Computed values

| Compound | Space group | Case | Method | Remark | Isotropic ¹¹⁵In hyperfine coupling a [MHz] | Axial ¹¹⁵In hyperfine coupling b (A∥ = a + 2b) [MHz] |
|---|---|---|---|---|---|---|
| c-In₂O₃ | - | point defect C_{O}, charge +3, spin 1/2, about C1 symmetry, nucleus: In with 6 O at 2.13 to 2.20 Å, 6.4 Å from the atom with the most spin | PBEsol on HSE06 geometries | this charge is never the stable one; the isotropic part lacks core polarization | 112 | 1.70 |
| ZB InP | - | Se_{P}-V_{In}, charge -1, spin 1/2, about Cs symmetry, nucleus: In with 4 P at 2.54 to 2.57 Å, 2.55 Å from the atom with the most spin, mean of 2 alike | DD-PBE0 on HSE06 geometries | the isotropic part lacks core polarization | -90.6 | -2.25 |
| InGaZnO₄ | P2/m | point defect Nᵢ, Ga and Zn ordered in rows, charge 0, spin 1/2, about Cs symmetry, nucleus: In with 5 O at 2.16 to 2.19 Å and 1 N at 2.18 Å, 2.18 Å from the atom with the most spin | HSE06 | the isotropic part lacks core polarization | -137 | -3.78 |
| monoclinic HfO2 | P21/c | In on Hf's site next to interstitial Li, charge +1, spin 1/2, about C1 symmetry, nucleus: In with 7 O at 2.11 to 2.46 Å and 1 Li at 2.36 Å, part of the defect, 4.44 Å from the atom with the most spin | HSE06 | the isotropic part lacks core polarization | -136 | 6.40 |